DFT results

Task: estimate the PBEsol result for perovskite-phase BaTiO$_{3}$ ((110) film at -2% biaxial strain, space group Amm2) (remark: not checked against measurements).
Answer: lowest zone-centre optical mode frequency (20-atom cell, LO–TO splitting neglected) 105 cm⁻¹ and maximum zone-center optical frequency ω$_{max}$ for the 20-atom cell excluding LO-TO splitting 787 cm⁻¹

Q: What does PBEsol give for anatase TiO2 with 1 Mg for Ti and 1 interstitial Mg in 16 formula units (lowest arrangement found, stress-free, space group Pmm2) (remark: not checked against measurements)?
A: The lowest zone-centre optical mode frequency (49-atom cell, LO–TO splitting neglected) is 44 cm⁻¹ and the maximum zone-center optical frequency ω$_{max}$ for the 49-atom cell excluding LO-TO splitting is 820 cm⁻¹.